polar-oriented GaN with SiO2 overlayers, added F atom (bonded to 1 Ga at 1.78 Å; 0.9 Å into the amorphous SiO2 from the interface at the Ga face (0001) of GaN) at a Ga dangling bond (backed by three N) with added F (charge 0; at the interface at the Ga face (0001) of GaN) in a stack; PBEsol ΔSCF on HSE06 geometries (remark: atoms' shifts narrowly missed their lab check; one small model of the interface); F 1s core-level energy below the GaN valence band maximum, with one-point calibration to experiment 682.54 eV
clean (0001)-oriented α-Al2O3 surface, F atom (bonded to S; F-S 1.60 Å) of intact adsorbed SF4, adsorption density 0.73 nm⁻²; HSE06 ΔSCF on r²SCAN+rVV10 geometries (remark: its lab check passed, but had no case like this; partly dissociated, with a bond stretched by over 18%; at best metastable, as a reacted form is lower; less sure, as electrons probably drifted into a level that the hole pulls down); F 1s binding energy (referenced to the vacuum level of the adsorbate-free surface, calibrated to one measured line) 692.70 eV
bare monoclinic ZrO2(-111), F atom (in F3S; bonded to S, and to Zr of the surface; F-S 1.81 Å, F-surface Zr 2.29 Å) of reacted SF4 (split into F3S (on O and Zr) and F (on Zr)), coverage 0.75 per nm²; r²SCAN ΔSCF on r²SCAN+rVV10 geometries (remark: its lab check passed, but had no case like this; other products may be lower); F 1s binding energy (referenced to the vacuum level of the adsorbate-free surface, calibrated to one measured line) 690.89 eV
bare wurtzite ZnO(10-10) surface, F atom (in FN; bonded to N) of reacted NF3 (split into FN (on O) and 2 × F (on Zn)), adsorption density 0.75 nm⁻²; r²SCAN ΔSCF on r²SCAN+rVV10 geometries (remark: its lab check passed, but had no case like this; other products may be lower; less sure, as electrons probably drifted into a level that the hole pulls down); F 1s binding energy (referenced to the vacuum level of the adsorbate-free surface, calibrated to one measured line) 690.59 eV
nitrided SiO2/4H-SiC (polar faces), added F atom (bonded to 1 Si at 1.60 Å; 0.8 Å into the amorphous SiO2 from the interface at the Si face (0001) of 4H-SiC) at a Si dangling bond (backed by three C) with added F (charge 0; at the interface at the Si face (0001) of 4H-SiC) in a stack; r²SCAN ΔSCF on HSE06 geometries (remark: atoms' shifts narrowly missed their lab check; one small model of the interface); F 1s XPS peak position in binding energy (4H-SiC VBM at zero, calibrated to one measured peak) 684.64 eV
bare (10-10) face of AlN, F atom (bonded to B) of intact adsorbed BF3, adsorption density 1.08 nm⁻²; PBEsol ΔSCF on r²SCAN+rVV10 geometries (remark: its lab check passed, but had no case like this; at best metastable, as a reacted form is lower; a bond of the surface opens); F 1s binding energy (referenced to the vacuum level of the adsorbate-free surface, calibrated to one measured line) 691.09 eV
hydroxylated monoclinic HfO2(001), with 7.6 bridging OH per nm², F atom (bonded to Hf of the surface; F-surface Hf 1.97 Å) of reacted NF3 (split into NO (with O from the slab, on O) and 3 × F (on Hf)), coverage 0.95 per nm²; HSE06 ΔSCF on r²SCAN+rVV10 geometries (remark: its lab check passed, but had no case like this; other products may be lower); F 1s binding energy (referenced to the vacuum level of the adsorbate-free surface, calibrated to one measured line) 688.54 eV
clean (010) surface of β-Ga2O3, F atom (bonded to Mo, and to Ga of the surface; one of 3 alike) of intact adsorbed MoF6, adsorption density 0.73 nm⁻²; r²SCAN ΔSCF on r²SCAN+rVV10 geometries (remark: its lab check passed, but had no case like this; the surface is metastable, as it has a lower form; partly dissociated, with a bond stretched by over 18%; at best metastable, as a reacted form is lower; a bond of the surface opens); F 1s binding energy (referenced to the vacuum level of the adsorbate-free surface, calibrated to one measured line) 691.03 eV
uncovered (110) face of tungsten, F atom (bonded to N; one of 3 alike) of intact adsorbed NF3, adsorption density 0.88 nm⁻²; PBEsol ΔSCF on r²SCAN+rVV10 geometries (remark: its lab check passed, but had no case like this; at best metastable, as a reacted form is lower); EB(F 1s) (EF = 0, calibrated to one experimental line) 685.97 eV
TiN(111) slab capped by a complete layer of NH in place of the next N plane, F atom (bonded to Hf; accepting an H bond from N; one of 4 alike) of intact adsorbed HfF4, adsorption density 1.08 nm⁻²; r²SCAN ΔSCF on r²SCAN+rVV10 geometries (remark: its lab check passed, but had no case like this; an idealized termination); EB(F 1s) (EF = 0, calibrated to one experimental line) 683.73 eV
Al2O3 on SiO2 (both amorphous), added F atom (bonded to 1 Al at 1.74 Å; 0.4 Å into the amorphous SiO2 from the interface) at an O vacancy with added 2 F (charge 0; 0.2 Å into the amorphous Al2O3 from the interface) in a stack; r²SCAN ΔSCF on HSE06 geometries (remark: atoms' shifts narrowly missed their lab check; one small model of the interface); F 1s core-electron binding energy (CEBE) relative to Ev of amorphous Al2O3, after one-point calibration to experiment 682.10 eV
Al2O3 on GaN(0001), added F atom (bonded to 1 Al at 1.78 Å; 0.5 Å into the amorphous Al2O3 from the interface at the Ga face (0001) of GaN) at an O vacancy with added 2 F (charge 0; 0.7 Å into the amorphous Al2O3 from the interface at the Ga face (0001) of GaN) in a stack; PBEsol ΔSCF on HSE06 geometries (remark: atoms' shifts narrowly missed their lab check; one small model of the interface; the glass has partly ordered); F 1s core-level energy below the GaN valence band maximum, with one-point calibration to experiment 683.97 eV
uncovered (100) face of Si0.5Ge0.5, reconstructed into asymmetric dimers with primitive (2×2) periodicity, F atom (bonded to Ge of the surface) of reacted NF3 (split into FN (on Ge and Si), F (on Si) and F (on Ge)), adsorption density 0.82 nm⁻²; r²SCAN ΔSCF on r²SCAN+rVV10 geometries (remark: one random arrangement of the alloy; other products may be lower); F 1s binding energy (referenced to the vacuum level of the adsorbate-free surface, calibrated to one measured line) 689.23 eV
chlorinated rutile TiO2(110), with 2.6 terminal Cl and 2.6 bridging Cl per nm², F atom (bonded to 2 Ti of the surface) of reacted F2 (split into 2 × F (on Ti)), adsorption density 0.87 nm⁻²; HSE06 ΔSCF on r²SCAN+rVV10 geometries (remark: its lab check passed, but had no case like this; other products may be lower); F 1s binding energy (referenced to the vacuum level of the adsorbate-free surface, calibrated to one measured line) 691.18 eV
clean (111) facet of bixbyite-structured Y2O3, F atom (bonded to 3 Y of the surface) of reacted MoF6 (split into F5Mo (on O and Y) and F (on Y)), adsorption density 0.52 nm⁻²; PBEsol ΔSCF on r²SCAN+rVV10 geometries (remark: its lab check passed, but had no case like this; other products may be lower); F 1s binding energy (referenced to the vacuum level of the adsorbate-free surface, calibrated to one measured line) 688.72 eV
bare Al(111), F atom (in F3S, which has no bond to the surface; bonded to S; F-S 1.58 Å; one of 2 alike) of reacted SF6 (split into F3S (with no bond to the surface) and 3 × F (on Al)), coverage 0.91 per nm²; r²SCAN ΔSCF on r²SCAN+rVV10 geometries (remark: its lab check passed, but had no case like this; other products may be lower; a charge-transfer final state, so the main line may lie higher); EB(F 1s) (EF = 0, calibrated to one experimental line) 686.48 eV
bare (10-10) face of GaN, F atom (bonded to C; one of 6 alike) of intact adsorbed hexafluoroacetylacetone (enol), adsorption density 1.01 nm⁻²; r²SCAN ΔSCF on r²SCAN+rVV10 geometries (remark: its lab check passed, but had no case like this; at best metastable, as a reacted form is lower); F 1s binding energy (referenced to the vacuum level of the adsorbate-free surface, calibrated to one measured line) 692.76 eV
bare (110) face of GaAs, F atom (bonded to 2 Ga of the surface) of reacted ClF3 (split into Cl (on As), F (on As) and 2 × F (on Ga)), adsorption density 0.74 nm⁻²; r²SCAN ΔSCF on r²SCAN+rVV10 geometries (remark: its lab check passed, but had no case like this; other products may be lower); F 1s binding energy (referenced to the vacuum level of the adsorbate-free surface, calibrated to one measured line) 689.79 eV
uncovered (110) face of molybdenum, F atom (bonded to Ta, and to Mo of the surface; one of 3 alike) of intact adsorbed TaF5, adsorption density 0.89 nm⁻²; RPBE ΔSCF on r²SCAN+rVV10 geometries (remark: its lab check passed, but had no case like this; partly dissociated, with a bond stretched by over 18%); EB(F 1s) (EF = 0, calibrated to one experimental line) 684.89 eV
surface-hydroxylated bixbyite-structured In2O3(111) bearing 3.4 bridge-bonded OH per nm², F atom (in C5HF6O2; bonded to C; one of 6 alike) of reacted hexafluoroacetylacetone (enol) (split into C5HF6O2 (on In) and H (on O)), adsorption density 0.56 nm⁻²; PBEsol ΔSCF on r²SCAN+rVV10 geometries (remark: its lab check passed, but had no case like this; other products may be lower); F 1s binding energy (referenced to the vacuum level of the adsorbate-free surface, calibrated to one measured line) 692.44 eV
bare In0.5Ga0.5As(110), F atom (bonded to Ga of the surface) of reacted XeF2 (split into Xe (with no bond to the surface), F (on Ga) and F (on As)), coverage 0.69 per nm²; r²SCAN ΔSCF on r²SCAN+rVV10 geometries (remark: its lab check passed, but had no case like this; the alloy is an ordered stand-in; other products may be lower); F 1s binding energy (referenced to the vacuum level of the adsorbate-free surface, calibrated to one measured line) 688.05 eV
amorphous SiO2 surface at a coverage of 4.1 OH per nm², F atom (in a molecule with no bond to the surface; bonded to Si; accepting an H bond from O) of intact adsorbed SiMe3F, adsorption density 0.69 nm⁻²; r²SCAN ΔSCF on r²SCAN+rVV10 geometries (remark: its lab check passed, but had no case like this; one small patch, and a learned potential made the glass; the surface is metastable, as it has a lower form); F 1s binding energy (referenced to the vacuum level of the adsorbate-free surface, calibrated to one measured line) 691.70 eV
(SH + H)/Ge(100)-(2×1) (one pair per dimer, all SH on one side of the row), F atom (in F5W; bonded to W; F-W 1.89 Å) of the adsorbed product of the step S-H* + WF6 → S-WF5* + HF, adsorption density 0.78 nm⁻²; HSE06 ΔSCF on r²SCAN+rVV10 geometries (remark: its lab check passed, but had no case like this; the product may have lower forms; less sure, as electrons probably drifted into a level that the hole pulls down); F 1s binding energy (referenced to the vacuum level of the adsorbate-free surface, calibrated to one measured line) 689.42 eV
clean (0001) surface of β-Si3N4, F atom (bonded to Si of the surface; F-surface Si 1.61 Å) of reacted MoF6 (split into F3Mo (on N) and 3 × F (on Si)), adsorption density 0.67 nm⁻²; r²SCAN ΔSCF on r²SCAN+rVV10 geometries (remark: its lab check passed, but had no case like this; the surface is metastable, as it has a lower form; other products may be lower); F 1s binding energy (referenced to the vacuum level of the adsorbate-free surface, calibrated to one measured line) 692.06 eV
bare MgO(100), F atom (in C4F5; bonded to C, and to Mg of the surface; one of 2 alike) of reacted hexafluorobutadiene (split into C4F5 (on Mg and O) and F (on Mg)), coverage 0.71 per nm²; r²SCAN ΔSCF on r²SCAN+rVV10 geometries (remark: its lab check passed, but had no case like this; other products may be lower); F 1s binding energy (referenced to the vacuum level of the adsorbate-free surface, calibrated to one measured line) 691.43 eV
uncovered (111) face of copper, F atom (bonded to C; one of 3 alike) of intact adsorbed CF3I, adsorption density 1.14 nm⁻²; RPBE ΔSCF on r²SCAN+rVV10 geometries (remark: its lab check passed, but had no case like this; a charge-transfer final state, so the main line may lie higher); EB(F 1s) (EF = 0, calibrated to one experimental line) 687.49 eV
bare cubic TaN(100), distorted, F atom (bonded to Si, and to Ta of the surface; one of 3 alike) of intact adsorbed SiF4, coverage 0.65 per nm²; r²SCAN ΔSCF on r²SCAN+rVV10 geometries (remark: its lab check passed, but had no case like this; the thin slab distorts; the surface is metastable, as it has a lower form; partly dissociated, with a bond stretched by over 18%; the slab is probably too thin, so it may be 0.4 eV off); EB(F 1s) (EF = 0, calibrated to one experimental line) 685.88 eV
bare hexagonal La2O3(0001), F atom (bonded to C; one of 5 alike) of intact adsorbed hexafluoroacetylacetone (enol), coverage 0.83 per nm²; r²SCAN ΔSCF on r²SCAN+rVV10 geometries (remark: its lab check passed, but had no case like this; a little less sure, as it converged slowly); F 1s binding energy (referenced to the vacuum level of the adsorbate-free surface, calibrated to one measured line) 692.70 eV
Si(111), with one H on each top Si atom, F atom (bonded to Ta; F-Ta 1.84 Å) of intact adsorbed TaF5, coverage 0.87 per nm²; HSE06 ΔSCF on r²SCAN+rVV10 geometries (remark: its lab check passed, but had no case like this); F 1s binding energy (referenced to the vacuum level of the adsorbate-free surface, calibrated to one measured line) 691.63 eV
bare (010) surface of NiSi (space group Pnma, b < a and b < c), F atom (in F4Ta; bonded to Ta, and to Si of the surface) of reacted TaF5 (split into F4Ta (on Si) and F (on Si)), adsorption density 0.89 nm⁻²; r²SCAN ΔSCF on r²SCAN+rVV10 geometries (remark: its lab check passed, but had no case like this; the thin slab distorts; the surface is metastable, as it has a lower form; other products may be lower); EB(F 1s) (EF = 0, calibrated to one experimental line) 686.39 eV
amorphous Al2O3 on amorphous InGaZn4O7, added F atom (bonded to 2 In at 2.10 to 2.14 Å with an angle of 106°; 1.0 Å into the amorphous InGaZn4O7 from the interface) at an O vacancy with added F (charge +1; 1.0 Å into the amorphous InGaZn4O7 from the interface) in a stack; HSE06 ΔSCF (remark: atoms' shifts narrowly missed their lab check; one small model of the interface; includes a wider rearrangement of the stack); F 1s core-electron binding energy (CEBE) relative to Ev of amorphous InGaZn4O7, after one-point calibration to experiment 682.82 eV